First-principles data

| Formula | Symmetry | System | Method | Height above the unrelaxed step edge [Å] | Offset from the unrelaxed step edge towards the lower terrace [Å] | Shortest S-Cu distance [Å] |
|---|---|---|---|---|---|---|
| copper (Cu) | Fm-3m, #225 | adsorbed atomic S on the (111) surface, unreconstructed, with the B step (close-packed, with a triangular microfacet), on the vicinal (332) surface with terraces 11.7 Å wide, one S per 7.6 Å of step, with S at the step, bonded to 2 Cu of the step's edge, 1 Cu of the step's foot and 2 Cu of the terrace | GGA-PBEsol | -0.21 | 1.93 | 2.31 |